DFT results

amorphous Hf82Sc18 oxynitride with 24% N / r2SCAN with HSE06's shift (remark: a learned potential made the glass) / theoretical Tauc gap 3.72 eV / RI at 633 nm 2.287
amorphous Al64Sr27Si9 oxide / r2SCAN with HSE06's shift (remark: a learned potential made the glass) / theoretical Tauc gap 5.43 eV / RI at 633 nm 1.650
amorphous 28.8Al$_{2}$O$_{3}$·48.5HfO$_{2}$·12.1Sc$_{2}$O$_{3}$·10.6Ta$_{2}$O$_{5}$ / r2SCAN with HSE06's shift (remark: a learned potential made the glass) / theoretical Tauc gap 5.02 eV / RI at 633 nm 1.968
amorphous 33.3Ta$_{2}$O$_{5}$·53.3HfO$_{2}$·13.3ZrO$_{2}$ / r2SCAN with HSE06's shift (remark: a learned potential made the glass) / theoretical Tauc gap 4.80 eV / RI at 633 nm 2.110
amorphous Ge$_{8}$Sb$_{40}$Se$_{52}$ / r2SCAN with HSE06's shift (remark: a learned potential made the glass; this method failed a lab check: Tauc gap, between like materials) / theoretical Tauc gap 0.936 eV
amorphous 76SiO$_{2}$·24SrO / r2SCAN with HSE06's shift (remark: a learned potential made the glass) / theoretical Tauc gap 6.55 eV / RI at 633 nm 1.556
amorphous SiO$_{1.286}$N$_{0.476}$ / r2SCAN with HSE06's shift (remark: a learned potential made the glass) / theoretical Tauc gap 5.68 eV / RI at 633 nm 1.626
amorphous 37.2SnO$_{2}$·34.6HfO$_{2}$·15.4In$_{2}$O$_{3}$·12.8Ga$_{2}$O$_{3}$ / r2SCAN with HSE06's shift (remark: a learned potential made the glass) / theoretical Tauc gap 3.19 eV / RI at 633 nm 2.038
amorphous Ge$_{5}$Si$_{6}$Te$_{10}$Se$_{79}$ / r2SCAN with HSE06's shift (remark: a learned potential made the glass; this method failed a lab check: Tauc gap, between like materials) / theoretical Tauc gap 1.35 eV
amorphous Ge$_{5}$As$_{8}$Se$_{87}$ / r2SCAN with HSE06's shift (remark: a learned potential made the glass; this method failed a lab check: Tauc gap, between like materials) / theoretical Tauc gap 1.56 eV
amorphous AlO$_{0.6}$N$_{0.6}$ / r2SCAN with HSE06's shift (remark: a learned potential made the glass) / theoretical Tauc gap 4.04 eV / RI at 633 nm 1.897
amorphous Si$_{0.72}$Ca$_{0.28}$O$_{1.316}$N$_{0.269}$ / r2SCAN with HSE06's shift (remark: a learned potential made the glass) / theoretical Tauc gap 5.73 eV / RI at 633 nm 1.652
amorphous Ge$_{17}$As$_{10}$Te$_{73}$ / r2SCAN with HSE06's shift (remark: a learned potential made the glass; this method failed a lab check: Tauc gap, between like materials) / theoretical Tauc gap 0.600 eV
amorphous 91.9SiO$_{2}$·8.1P$_{2}$O$_{5}$ / r2SCAN with HSE06's shift (remark: a learned potential made the glass) / theoretical Tauc gap 7.95 eV / RI at 633 nm 1.483
amorphous Si83Ti17 oxide / r2SCAN with HSE06's shift (remark: a learned potential made the glass) / theoretical Tauc gap 5.10 eV / RI at 633 nm 1.571
amorphous Si72Na12Mg8P8 oxide / r2SCAN with HSE06's shift (remark: a learned potential made the glass) / theoretical Tauc gap 6.91 eV / RI at 633 nm 1.487